Computed values

| formula | symmetry | functional | result |
|---|---|---|---|
| As2 Br1 Ca4 I1 | R-3m, rhombohedral | SevenNet-0 (machine-learned potential) | VRH shear modulus G 12.95 GPa; Young's modulus E in the Hill approximation 34.22 GPa; c11 62.20 GPa; c12 28.78 GPa; c13 19.05 GPa; c33 39.84 GPa |
| Al4 Cu1 Si1 | I4_1/amd, tetragonal | SevenNet-0 (machine-learned potential) | VRH shear modulus G 16.61 GPa; Young's modulus E in the Hill approximation 46.95 GPa; c11 99.29 GPa; c12 87.76 GPa; c13 79.44 GPa; c33 123.0 GPa |
| Al4 Cu1 Ni2 | I4/mmm, tetragonal | SevenNet-l3i5 (machine-learned potential) | VRH shear modulus G 48.36 GPa; Young's modulus E in the Hill approximation 130.4 GPa; c11 175.8 GPa; c12 127.7 GPa; c13 123.9 GPa; c33 188.5 GPa |
| Rb2MgThSe4 | P2/m | PET-OMat-S (machine-learned potential) | VRH shear modulus G 17.17 GPa; Young's modulus E in the Hill approximation 43.88 GPa; polycrystalline Poisson's ratio ν (Hill average) 0.278; speed of sound (longitudinal, polycrystalline) 3.366 km/s; transverse acoustic velocity vT in polycrystalline form 1.866 km/s; Debye characteristic temperature from elastic data 196.4 K |
| Na1 Sc1 Te2 | R-3m, rhombohedral | PET-OMat-S (machine-learned potential) | VRH shear modulus G 18.55 GPa; Young's modulus E in the Hill approximation 46.63 GPa; c11 65.03 GPa; c12 17.74 GPa; c13 19.46 GPa; c33 47.19 GPa |
| Bi1 Sb1 Te3 | P2/m, monoclinic | rVV10 | VRH shear modulus G 19.64 GPa; Young's modulus E in the Hill approximation 49.42 GPa; maximum phonon frequency at Γ (simulation cell) 146.1 cm-1; mixing enthalpy with respect to R-3m Sb2Te3 and R-3m Bi2Te3 1.583 meV per atom; polycrystalline Poisson's ratio ν (Hill average) 0.258 |
| K2 O3 Pd1 | C2/m, monoclinic | SevenNet-0 (machine-learned potential) | VRH shear modulus G 30.56 GPa; Young's modulus E in the Hill approximation 80.61 GPa; polycrystalline Poisson's ratio ν (Hill average) 0.319; speed of sound (longitudinal, polycrystalline) 5.149 km/s; transverse acoustic velocity vT in polycrystalline form 2.656 km/s; Debye characteristic temperature from elastic data 360.1 K |
| In3 S6 Sb2 Y1 | Cm, monoclinic | MACE-MPA-0 (machine-learned potential) | VRH shear modulus G 15.90 GPa; Young's modulus E in the Hill approximation 41.10 GPa; polycrystalline Poisson's ratio ν (Hill average) 0.292; speed of sound (longitudinal, polycrystalline) 3.448 km/s; transverse acoustic velocity vT in polycrystalline form 1.868 km/s; Debye characteristic temperature from elastic data 208.4 K |
| Ba2 Mg1 O6 Se1 | Fm-3m, cubic | MACE-MPA-0+D3(BJ) (machine-learned potential) | VRH shear modulus G 77.31 GPa; Young's modulus E in the Hill approximation 194.2 GPa; c11 196.6 GPa; c12 100.5 GPa; c44 106.4 GPa; polycrystalline Poisson's ratio ν (Hill average) 0.256 |
| WMoRuPt | Ama2 | SevenNet-0 (machine-learned potential) | VRH shear modulus G 61.69 GPa; Young's modulus E in the Hill approximation 172.6 GPa; polycrystalline Poisson's ratio ν (Hill average) 0.399; speed of sound (longitudinal, polycrystalline) 4.873 km/s; transverse acoustic velocity vT in polycrystalline form 2.001 km/s; Debye characteristic temperature from elastic data 270.3 K |
| Al4 Sr1 | I4/mmm, tetragonal | GGA-PBEsol | VRH shear modulus G 23.44 GPa; Young's modulus E in the Hill approximation 61.92 GPa; c11 78.52 GPa; c12 48.62 GPa; c13 35.73 GPa; c33 126.5 GPa |
| B4 In1 N1 Sb4 | R3m, rhombohedral | PET-MAD-S 1.6 (machine-learned potential) | VRH shear modulus G 60.59 GPa; Young's modulus E in the Hill approximation 150.4 GPa; c11 202.8 GPa; c12 51.46 GPa; c13 35.87 GPa; c33 220.5 GPa |